Calculated properties

According to RPBE at r²SCAN's lattice, S at the O position complexed with N at the O position in β-Ga2O3 (charge +3, at a 3-fold site of O, C1 symmetry) has a bond length N-S (at the defect, 80-site cell, one k-point) of 1.633 Å.